Simulation summary

GaInTe₃ (Cm) / r2SCAN+rVV10 / density: 5.61 g/cm³ / cohesive energy: 3.02 eV/atom
GeMn₂Sr (P4/nmm) / r²SCAN / net magnetic moment: 0.45 μB/atom
CrO₂Pt (R3̄m) / r2SCAN+U / density: 10.38 g/cm³ / states at Fermi level: 0.103 per eV per atom
Bi₃Ni₃Ti₂ (Cm) / r2SCAN+rVV10 / density: 9.37 g/cm³ / energy above competing phases: 63 meV/atom / cohesive energy: 4.27 eV/atom / states at Fermi level: 0.50 per eV per atom
Au₂Se (Pn3̄m) / r2SCAN+rVV10 / formation energy: 0.10 eV/atom
AuBaSe₃Y (P2₁/m) / r2SCAN+rVV10 / bulk modulus: 49 GPa
CMnMo (P2/m) / r2SCAN+DMFT at 600 K with a fixed double counting, paramagnetic / paramagnet's gap by DMFT: 0.0 eV / instantaneous local moment by DMFT: 2.56 μB / lasting local moment by DMFT: 1.69 μB
C₂Cr₅Se (P1) / r²SCAN / formation energy: -0.03 eV/atom
Os3TaO8 (Immm) / r²SCAN / density: 11.05 g/cm³ / energy above competing phases: 96 meV/atom / cohesive energy: 6.11 eV/atom / states at Fermi level: 0.33 per eV per atom
Fe₄GeMo₄Si₃ (Pm), double counting: fixed, bands: r2scan, kelvin: 600 / r2SCAN+DMFT at 600 K with a fixed double counting / magnetic ions' share of the states at the poorer edge of the gap by DMFT, taken as 0 if there is no gap or a wide band sets it: 0.00 %
Hf₂S₅ (P4₂/nmc) / r2SCAN+rVV10 / density: 7.21 g/cm³ / energy above competing phases: 291 meV/atom / cohesive energy: 5.39 eV/atom / states at Fermi level: 0.11 per eV per atom
CuAlSn2O6 (C2/m) / r2SCAN+rVV10 / calculated least direct gap: 0.06 eV